First-principles data

| compound | system | theory | remark | result |
|---|---|---|---|---|
| 2H-MoS2 | hydrogen–selenium defect pair (H_{i}–Se_{S}), 2H polytype, at the measured lattice, charge -1, atom: Mo with 5 S at 2.40 Å and 1 Se at 2.53 Å, 2.5 Å from the defect | r²SCAN ΔSCF | such values missed their lab check, which had only other elements | core-level Mo 3d binding-energy shift (relative to the perfect crystal) -0.27 eV; initial-state part of the Mo 3d shift (relative to the perfect crystal) -0.20 eV; final-state (screening) part of the Mo 3d shift (relative to the perfect crystal) -0.07 eV |
| amorphous SiO2 on monolayer MoS2 | Mo atom (bonded to 5 S at 2.36 to 2.37 Å; 2.4 Å from the defect's centre; 2.9 Å into the monolayer MoS2 from the other interface) at an S vacancy (charge +1; spin moment 1 μB; 1.5 Å into the monolayer MoS2 from the interface) in a stack | HSE06 ΔSCF on HSE06+D3(BJ) geometries | atoms' shifts narrowly missed their lab check; one small model of the interface; the mean of any spin-split line; includes a wider rearrangement of the stack; atoms move off their sites; includes a move of the unpaired electrons, which photoemission may not show | core-level Mo 3d binding-energy shift (relative to the same atom without the defect) 0.34 eV |